{"formula": "AlN", "case": "C at the N position paired with Ti at the Al position, charge -1, spin 1/2, about Cs symmetry, nucleus: Al with 4 N at 1.85 to 1.90 Å, 3.14 Å from the atom with the most spin, mean of 2 alike", "xc": "r2SCAN on HSE06 geometries", "remark": "the sign means little, as η is near 1", "e²qQ/h of ²⁷Al [MHz]": 2.77}
{"formula": "Ge(110), with one H on each top Ge atom", "case": "etch step Cl2(g) → Cl (on a further Ge) + Cl (on the site's own Ge), with the surface's Ge-Ge and Ge-Ge parted, and Ge-H formed (the first reaction of Cl2 near the Ge-Ge chain bond of (*Ge)(*GeH)2GeH), 1.36 nm² cell", "xc": "r2SCAN+rVV10", "remark": "this method missed its lab check on barriers; a lower path may exist; another bond may react more easily", "activation energy from the adsorbed state [eV]": 0.75, "TS energy relative to isolated reactants [eV]": 0.52, "energy barrier for the reverse reaction [eV]": 1.75}